Task: estimate the DFT-r2SCAN result for the (041) surface plane of B2BeMn2 [Cmmm, No. 65].
Answer: work function 4.94 eV

Q: What does derived from perturbation theory for the dielectric response (r2SCAN) give for Bi3LaTe6 [R3m, No. 160]?
A: The largest principal refractive index is 4.53 and the mean Born charge of Bi is 5.38 e.